Q: What does r²SCAN+rVV10 give for MoO2Cl2 adsorbed on a full inhibitor layer of HCOOH (bound by HCOOH + OH* → CHO2* + H2O; 4.1 per nm²), less one molecule per cell, on OH-terminated amorphous SiO₂ (4.1 OH nm⁻²) (1.45 nm² supercell) (remark: one patch of a glass that a learned potential made; the slab has a lower form)?
A: The nearest-neighbour distance from the molecule's Mo to inhibitor O is 2.55 Å, the height of the precursor's Mo relative to the undisturbed layer's topmost non-H atom is -0.3 Å and the Bader charge of the adsorbate is -0.04 e.

Task: estimate the DFT-r2SCAN result for a Zn atom (bonded to 4 O; 2.95 Å from the defect) at interstitial H (charge -1; as a hydroxyl; nearest metals Zn at 2.4 Å, Zn at 2.5 Å, In at 2.6 Å, Zn at 3.0 Å and Ga at 3.4 Å) in amorphous InGaZnO4 (remark: such values missed their lab check; a learned potential made the glass; metals trap two of the electrons, and in HSE06 such forms are almost never as stable as charge +1).
Answer: ⁶⁷Zn quadrupole coupling constant (C_Q) 32.0 MHz and EFG asymmetry parameter η 0.70

Q: What does transition-state theory on r²SCAN+rVV10 give for tetrakis(ethylmethylamido)hafnium adsorbed on a full inhibitor layer of butanal (bound by butanal → C4H7O* + ½ H2; 3.8 per nm²), less one molecule per cell, on clean Ru(0001) (1.57 nm² supercell) (remark: not checked against measurements; with estimated vibrations)?
A: The Arrhenius activation energy of molecular desorption at 250 °C is 1.10 eV, the log10 of the prefactor of molecular desorption in s⁻¹ at 250 °C is 20.4, the log10 of the first-order rate constant for molecular desorption in s⁻¹ at 150 °C is 7.4, the log10 of the first-order rate constant for molecular desorption in s⁻¹ at 250 °C is 9.9 and the log10 of the first-order rate constant for molecular desorption in s⁻¹ at 350 °C is 11.6.